DFT results

hexagonal Hf5NiSb3 in P6_3/mcm, No. 193, cell and coordinates from the r²SCAN meta-GGA
functional: r²SCAN with spin–orbit coupling + Boltzmann transport with a constant relaxation time
remark: the same calculation in r2SCAN missed its lab check on Hall coefficients for a constant mean free path; the mean Hall coefficient's sign depends on the scattering that is assumed; so anisotropic that a polycrystal's value can lie far from the mean
ordinary Hall effect (OHE) coefficient in a weak a-axis magnetic field at 295 K (negative for electrons): 1.02 ×10⁻¹⁰ m³/C
weak-field ordinary Hall constant at 295 K for a c-axis field (positive if hole-like): -7.36 ×10⁻¹⁰ m³/C
direction-averaged ordinary low-field Hall coefficient RH at 295 K (negative for electrons): -1.77 ×10⁻¹⁰ m³/C

gas-phase reaction Ni(acac)2 → Ni(acac) + acac, acac: acetylacetonate
functional: a collision-limit estimate on ωB97M-V//PBE0-D3(BJ) with Lindemann falloff
remark: not checked against measurements; spin-contaminated; a ground state's spin is unsure
log10 of the upper-bound rate coefficient in s⁻¹ (300 °C, 100 Pa N2 buffer gas): -11.2

reaction Si(OH)3-SiH3 + F⁻ (Si-Si cleavage, aqueous, Si cluster model), 4 extra explicit H2O, [etchant] = 1 M, associative pathway
functional: PBE0-D3(BJ)/SMD//B3LYP-D4
remark: this method missed its lab check
Gibbs energy change ΔG for forming the prereaction complex from the separated reactants at 25 °C: 2.3 kJ/mol
relative Gibbs energy of TS1 (Si-F formation, 25 °C, separated reactants taken as zero): 43.9 kJ/mol
free energy of intermediate 1 (adduct) at 25 °C with respect to the separated reactants: 25.5 kJ/mol
free energy of the second transition state (Si–Si bond breaking) with respect to the isolated reactants at 25 °C: 45.7 kJ/mol
second-intermediate free energy referenced to the free reactants (bond broken, entering group bonded to the centre, 25 °C): 14.1 kJ/mol
ΔG(TS3, H transfer) vs. separated reactants at 25 °C: 14.1 kJ/mol

amorphous 1:2:1 indium-gallium-zinc oxide, O atom (bonded to 2 In and 2 Zn; 2.48 Å from the defect) at interstitial H (charge -1; as H on metal; nearest metals Zn at 1.8 Å, In at 1.9 Å, Zn at 2.8 Å, Ga at 3.0 Å and Zn at 3.2 Å)
functional: r²SCAN
remark: not checked against measurements; a learned potential made the glass; usually not the lowest form at this charge; includes a lasting rearrangement of the glass; without the cell's charged background, about 0.2 eV higher per unit of positive charge; with the core hole its sign may differ
ΔEB(O 1s, initial state) with respect to the pristine-film O average: -0.23 eV
O 1s binding energy shift without final-state effects, relative to the same atom in the absence of the defect: -0.26 eV

tetragonal tungsten silicide (WSi2) in I4/mmm, No. 139, diffusion of interstitial Ti
functional: r²SCAN
remark: not checked against measurements
Em in the (001) plane: 1.15 eV
Em (3D), upper bound: 3.38 eV

slab model of the orthorhombic Pca21 Hf0.5Zr0.5O2 (111) surface (free-standing, 5 cation layers), alternating hafnium and zirconium planes, polar along c, oxygen atoms added in peroxide form, 4 for every 45 Å² of each face
functional: r²SCAN+rVV10
remark: not checked against measurements
mean bond length of peroxide O bound to 3 cations (at the polarization's negative face): 2.16 Å
mean Bader charge of peroxide O bound to 3 cations (at the polarization's negative face): -0.76 e

Al0.75Sc0.25N with 8.33% cation-site Gd doping in the layered-hexagonal (h-BN-type) phase, layers held planar, 0 GPa, Al32Sc12Gd4N48 quasirandom supercell, single configuration
functional: r²SCAN+rVV10
effective coordination number of nitrogen: 4.3
d_mean(N), bond length: 2.018 angstrom

pristine Cu(111) compared to a-SiO2 with a surface OH density of 4.1 per nm², initial uptake of HfCl4 after the inhibitor 1,2,4-triazole (100 Pa; a full layer wherever it stays), precursor gas at 10 Pa
functional: transition-state theory on optB88-vdW//r²SCAN+rVV10 (no better than guessing on published processes)
remark: r2SCAN+rVV10 missed its lab check on sticking probabilities; first steps on ideal surfaces, not a film's selectivity; one patch of a glass that a learned potential made; the slab has a lower form; this approach missed its lab check on selectivity; uptake on Cu(111) is rough
log10 of the uptake rate ratio of Cu(111) to SiO2 at 150 °C: 0.0
log10 of the uptake rate ratio of Cu(111) to SiO2 at 250 °C: -0.1

gas-phase reaction AlCpI2 → AlI2 + Cp
functional: a collision-limit estimate on PBE0-D3(BJ) with Lindemann falloff
remark: not checked against measurements
log10 of the upper-bound rate coefficient in s⁻¹ (300 °C, 100 Pa N2 buffer gas): -9.1

RuI2/Ru(0001)
functional: rev-vdW-DF2
remark: this method missed its lab check
E_form (ref. Ru(s), HI(g), H2(g)): -3.23 eV

a-InGaZnO4 at a low density of 5.24 g/cm³, Zn atom (neighbours O at 1.88 and 2.19 Å; H at 1.68 Å; nearest metal Ga at 2.54 Å; 1.68 Å from the defect) at an O vacancy holding one H (charge 0; as H on metal; the missing O was bonded to 1 In and 2 Zn; nearest metals Zn at 1.9 Å, In at 2.4 Å, Zn at 2.9 Å, Ga at 3.1 Å and Ga at 3.4 Å)
functional: HSE06 on r²SCAN geometries
remark: not checked against measurements; a learned potential made the glass; the structure isn't a minimum in HSE06; the isotropic part lacks core polarization; this form is never the stable one in HSE06
isotropic ⁶⁷Zn hyperfine coupling constant: 342 MHz
⁶⁷Zn HFC tensor principal value of least magnitude: 326 MHz
principal value of A(⁶⁷Zn) with the second-largest magnitude: 329 MHz
largest-magnitude ⁶⁷Zn A-tensor principal component: 370 MHz

Cl substituting for Ru at the coincidence interface of RuAl(110) with Ta-terminated WC-type TaN(0001), substituting on the most compressed Ru site, one solute atom per 1.51 nm², matched at 6:10 surface cells, rotated by 24.7°, TaN strained by 1.6% and -0.5%
functional: r²SCAN
remark: not checked against measurements; an idealized interface, with no sites tried inside the TaN
segregation energy E_seg (zero: solute substituting in bulk RuAl, negative: bound): 0.29 eV

Si3Ge (P-4m2) with In on 0.694% of the Si sites (2.5×10²⁰ cm⁻³), ordered alloy, periodic array of neutral dopants, site beside 2 Si and 2 Ge, at the undoped r2SCAN lattice, site symmetry mm2, no spin-orbit coupling
functional: TASK on r²SCAN geometries
remark: not checked against measurements; another form is close in energy, and other methods may prefer it
energy of the conduction valley at 0.33 of the way from Γ to Z relative to the band edge (undoped host): 0.254 eV
change on doping in the energy of the conduction valley at 0.33 of the way from Γ to Z relative to the band edge: -0.006 eV

dipolar dissociation (DD) channel e⁻ + SnF2I → F⁻ + [SnFI]⁺ + e⁻ (gas phase)
functional: PBE0-D3(BJ)//ωB97X-D3(BJ)
remark: not checked against measurements
0 K thermochemical limit for the reaction: 8.89 eV

monoclinic (P21/c) HfO2 with La on 6.25% of the cation sites and compensating vacancies on 1.56% of the O sites, clamped to the polar phase's (001) plane at -2% biaxial strain, in its own lowest orientation, one quasi-random Hf30La2O63 cell
functional: PBEsol
remark: not checked against measurements
mean static dielectric constant at fixed strain: 18.2
static permittivity normal to the film at fixed strain, with its long axis along the film's normal and its twofold axis in the film's plane: 15.9
average high-frequency dielectric constant ε∞: 5.00
smallest principal value of εr^S (static): 15.6
ε2^S (static, ε1^S ≤ ε2^S ≤ ε3^S, principal values): 19.0
highest principal component of the static clamped-strain permittivity: 19.9

transition state for formation of W(SiH3)F5 and SiH3F from WF6 and Si2H6 by homogeneous vapor-phase silylation, on the singlet potential energy surface
functional: ωB97X-D3(BJ)
imaginary frequency magnitude: 215 cm⁻¹
r(W–Si) for the extra bond linking the two reactants: 3.03 angstrom
Mayer bond order for the additional inter-reactant W-Si bond: 0.24
Hirshfeld charge of the first reactant fragment: -0.07 e